Computed values

DFT-HSE06 gives a neutral vacant Ni site in InNiSe₃Zr (Cmcm, #63) (36-atom host supercell) a density of states within about 0.4 eV of the Fermi level of 0.343 states/eV per atom.

DFT-r2SCAN gives Ti substituting for vanadium in L12 Rh₃V (25% Ti doping) a density of states within about 0.4 eV of the Fermi level of 0.665 states/eV per atom.

DFT-r2SCAN gives Cd substituting for Ag (9-fold site) in Ag₄Al₆Ca (P6̄m2, #187) (1 out of 12) a density of states within about 0.4 eV of the Fermi level of 0.282 states/eV per atom.

DFT-PBEsol predicts that Ag substituting for Pt (8-fold site) in Ca₂PPd₂Pt₆ (Cm, #8) (1 out of 18) has a density of states within about 0.4 eV of the Fermi level of 0.486 states/eV per atom.